Computed values

Ta2MoSi (No. 131) by LAK (remark: doubtful: it includes the strain energy of another functional's geometry) → formation energy -0.30 eV per atom
YTeF (No. 186) by GGA-PBEsol → volume 23.4 Å³ per atom
InGa5Sb6 (No. 157) by PET-OMAD-S (machine-learned potential) → bulk modulus 47 GPa
Cd3ZnSeTe3 (R3m), -1.5% biaxial strain in the (10-10) plane by LDA → theoretical band gap 0.19 eV